DFT results

Compound; Space group; Case; measured; Functional; Remark; Result
Lu2Pt2Pb; P4_2/mnm; -; -; DFT (r2SCAN); -; mean atomic volume 21.3 Å3/atom
orthorhombic YMnO3; Pnma; -; "ordered moment = 3.1 μB (orthorhombic, for Mn, helical magnetic structure, neutron diffraction); YMnO3 (hexagonal, P63cm): saturation moment per atom = 0.04 μB (in a saturating field, average per Mn over oxygen-deficient strained film on Al2O3 with coexisting ferromagnetic and antiferromagnetic regions, SQUID magnetometry)"; PBE+U; -; "max. atomic moment 3.38 μ_B; saturation magnetization 0.79 T; lowest energy among non-FM spin configurations, referenced to FM 10 meV per magnetic atom"
ThRhAsN; P4/nmm; -; -; DFT (r2SCAN); -; "ρ_calc 9.76 g/cm3; energy relative to competing phases -133 meV per atom; cohesive energy 6.18 eV per atom; density of states at the Fermi level 0.41 per eV per atom"
AuAlS2; P3m1; -; -; hybrid DFT (HSE06); -; formation energy per atom -0.66 eV per atom
Li2Hg3O3; Cm; -; -; DFT (r2SCAN); -; mean atomic volume 16.5 Å3/atom
MoPtSi; Pnma; -; -; DFT (r2SCAN); -; "ρ_calc 12.24 g/cm3; energy relative to competing phases 71 meV per atom; cohesive energy 5.83 eV per atom; density of states at the Fermi level 0.41 per eV per atom"
FeRuAl2; I4/mmm; -; -; DFT (r2SCAN); -; "ρ_calc 6.83 g/cm3; energy relative to competing phases 105 meV per atom; cohesive energy 5.01 eV per atom; density of states at the Fermi level 0.53 per eV per atom"
K2P4O11; P1; -; -; DFT (r2SCAN); -; "ρ_calc 2.34 g/cm3; cohesive energy 5.03 eV per atom"
CaAl2SiO6; P2_1/c; -; -; DFT (r2SCAN); -; ε_∞ (r2SCAN) 2.98
LaNb3O6; P-62m; -; -; G0W0 with the Wannier-Mott model (from r2SCAN); estimated for the indirect exciton, with the direct one at 2.42 eV, and with the binding by the Wannier-Mott model; calculated optical bandgap at the G0W0/BSE level 1.85 eV
Cs3P7; Cm; -; -; r2SCAN+rVV10; -; mean atomic volume 34.1 Å3/atom
Ti5Ni7Rh2In5; C2; non-spin-polarized; -; DFT (r2SCAN); -; mean atomic volume 14.9 Å3/atom
Li2CoF6; P4_2/mnm; -; -; r2SCAN+U; -; "ρ_calc 3.48 g/cm3; energy relative to competing phases -65 meV per atom"
Na3SnIrO5; C2/m; -; -; hybrid DFT (HSE06); -; calculated E_g^dir 2.75 eV
Y2MgO2Br4; P2_1/m; -; -; DFT (r2SCAN); -; B_0 28 GPa
Cs2BeP2; Cmc2_1; -; -; DFT (r2SCAN); -; formation energy per atom -0.53 eV per atom
LuOI; Pnma; -; -; r2SCAN+rVV10; -; B_0 44 GPa
BaAl2GeSi; I4mm; -; -; DFT (r2SCAN); -; "ρ_calc 4.13 g/cm3; energy relative to competing phases 11 meV per atom; cohesive energy 3.97 eV per atom; density of states at the Fermi level 0.20 per eV per atom"
BaFeSi; P6_3/mmc; -; -; DFT (r2SCAN); -; formation energy per atom -0.10 eV per atom
SrLuCuFeO5; P4mm; -; -; r2SCAN+U; -; "max. atomic moment 3.72 μ_B; saturation magnetization 0.00 T; lowest energy among non-FM spin configurations, referenced to FM -127 meV per magnetic atom"
NbAl4; P4/nmm; -; -; DFT (r2SCAN); -; magnetic moment 0.00 μ_B/atom
SrHfO3; Pnma; -; -; hybrid DFT (HSE06); -; mean atomic volume 13.7 Å3/atom
Ti4Nb9; I4/m; -; -; DFT-PBEsol; -; formation energy per atom 0.03 eV per atom
PbCdTeO6; P312; -; -; AFQMC on cohesion (against r2SCAN); -; auxiliary-field quantum Monte Carlo correction to the cohesive energy 0.06 eV per atom